[LAK on r2SCAN geometries] low-density non-crystalline InGaZnO₄ (mass density 5.24 g/cm³), In atom (neighbours O at 2.08, 2.12, 2.12, 2.16 and 2.28 Å; nearest metal In at 3.15 Å; 4.24 Å from the defect) at an O vacancy (charge +1; the missing O was bonded to 2 Ga and 1 Zn; nearest metals Ga at 1.8 Å, Ga at 1.8 Å, Zn at 2.2 Å, Ga at 3.2 Å and In at 3.4 Å) (remark: not checked against measurements; a learned potential made the glass; the isotropic part lacks core polarization; this form is never the stable one in HSE06): ¹¹⁵In hyperfine tensor average (Axx + Ayy + Azz)/3 = 77.0 MHz, ¹¹⁵In hyperfine coupling tensor principal component (smallest in magnitude) = 73.0 MHz, principal hyperfine parameter Aii of ¹¹⁵In (second largest in magnitude) = 73.0 MHz, largest-magnitude eigenvalue of the In-115 hyperfine matrix = 84.0 MHz